Simulation summary

We ran r²SCAN on a neutral Ga vacancy (site 2 of 3) in In3Ga5P8 in Amm2 (32-atom cell, from the pure elements) and found that its formation energy is 4.65 eV.
When Mg3Y2Sc in P4/mmm is calculated with OFR2, the density of states within about 0.2 eV of the Fermi level is 1.202 states/eV per atom.
We ran r²SCAN on the (010) surface of Rb2Se5 in C2/m (8.5 Å film) and found that its surface energy is 0.24 J/m2.
We ran r2SCAN+SOC on a (100) slab of orthorhombic Ag4AuIn in #65 (slab thickness = 6.1 Å) and found that its surface energy is 0.96 J/m2.